Mn3PaO6 [P1] by harmonic phonons (r2SCAN, with PBEsol+U's Born charges) -> r2SCAN frequency of the lowest optical mode at Γ (negative values denote imaginary frequencies) 127 cm⁻¹, highest zone-centre mode frequency from r²SCAN, neglecting LO–TO splitting 622 cm⁻¹, ω$_{min}$ at cell-doubling q-points (r2SCAN, negative if imaginary) 57 cm⁻¹, r2SCAN imaginary soft-mode frequency (most negative value, 0 if none) 0 cm⁻¹, maximum phonon energy ħω_max (r²SCAN) 654 cm⁻¹, ⟨ω$_{ph}$⟩ (r2SCAN) 307 cm⁻¹
holmium pyrogermanate [#227], element: Ho by r2SCAN, harmonic -> r2SCAN frequency of the lowest optical mode at Γ (negative values denote imaginary frequencies) 59 cm⁻¹, highest zone-centre mode frequency from r²SCAN, neglecting LO–TO splitting 763 cm⁻¹, ω$_{min}$ at cell-doubling q-points (r2SCAN, negative if imaginary) 60 cm⁻¹, r2SCAN imaginary soft-mode frequency (most negative value, 0 if none) 0 cm⁻¹, maximum phonon energy ħω_max (r²SCAN) 788 cm⁻¹, ⟨ω$_{ph}$⟩ (r2SCAN) 383 cm⁻¹
Ti$_2$Si$_2$O$_7$ [#12] by harmonic phonons (r2SCAN, with PBEsol+U's Born charges) -> r2SCAN frequency of the lowest optical mode at Γ (negative values denote imaginary frequencies) 122 cm⁻¹, highest zone-centre mode frequency from r²SCAN, neglecting LO–TO splitting 1185 cm⁻¹, ω$_{min}$ at cell-doubling q-points (r2SCAN, negative if imaginary) 84 cm⁻¹, r2SCAN imaginary soft-mode frequency (most negative value, 0 if none) 0 cm⁻¹, maximum phonon energy ħω_max (r²SCAN) 1250 cm⁻¹, ⟨ω$_{ph}$⟩ (r2SCAN) 478 cm⁻¹
CuTi$_2$Ge$_4$ [#63] by r2SCAN, harmonic -> r2SCAN frequency of the lowest optical mode at Γ (negative values denote imaginary frequencies) 62 cm⁻¹, highest zone-centre mode frequency from r²SCAN, neglecting LO–TO splitting 280 cm⁻¹, ω$_{min}$ at cell-doubling q-points (r2SCAN, negative if imaginary) 33 cm⁻¹, r2SCAN imaginary soft-mode frequency (most negative value, 0 if none) 0 cm⁻¹, maximum phonon energy ħω_max (r²SCAN) 284 cm⁻¹, ⟨ω$_{ph}$⟩ (r2SCAN) 185 cm⁻¹
AlAgSeS [#24] by r2SCAN+rVV10, harmonic -> r2SCAN frequency of the lowest optical mode at Γ (negative values denote imaginary frequencies) 10 cm⁻¹, highest zone-centre mode frequency from r²SCAN, neglecting LO–TO splitting 437 cm⁻¹, ω$_{min}$ at cell-doubling q-points (r2SCAN, negative if imaginary) 24 cm⁻¹, maximum phonon energy ħω_max (r²SCAN) 475 cm⁻¹
NbScP [#62] by r2SCAN, harmonic -> r2SCAN frequency of the lowest optical mode at Γ (negative values denote imaginary frequencies) 131 cm⁻¹, highest zone-centre mode frequency from r²SCAN, neglecting LO–TO splitting 379 cm⁻¹, ω$_{min}$ at cell-doubling q-points (r2SCAN, negative if imaginary) 74 cm⁻¹, r2SCAN imaginary soft-mode frequency (most negative value, 0 if none) 0 cm⁻¹, maximum phonon energy ħω_max (r²SCAN) 379 cm⁻¹, ⟨ω$_{ph}$⟩ (r2SCAN) 241 cm⁻¹
GeS [Cmcm] by r2SCAN+rVV10, harmonic -> r2SCAN frequency of the lowest optical mode at Γ (negative values denote imaginary frequencies) 26 cm⁻¹, highest zone-centre mode frequency from r²SCAN, neglecting LO–TO splitting 426 cm⁻¹, ω$_{min}$ at cell-doubling q-points (r2SCAN, negative if imaginary) 19 cm⁻¹, r2SCAN imaginary soft-mode frequency (most negative value, 0 if none) 0 cm⁻¹, maximum phonon energy ħω_max (r²SCAN) 426 cm⁻¹, ⟨ω$_{ph}$⟩ (r2SCAN) 216 cm⁻¹
Sc$_2$GeO$_5$ [#15] by r2SCAN, harmonic -> r2SCAN frequency of the lowest optical mode at Γ (negative values denote imaginary frequencies) 67 cm⁻¹, highest zone-centre mode frequency from r²SCAN, neglecting LO–TO splitting 855 cm⁻¹, ω$_{min}$ at cell-doubling q-points (r2SCAN, negative if imaginary) -17 cm⁻¹, r2SCAN imaginary soft-mode frequency (most negative value, 0 if none) -17 cm⁻¹, maximum phonon energy ħω_max (r²SCAN) 870 cm⁻¹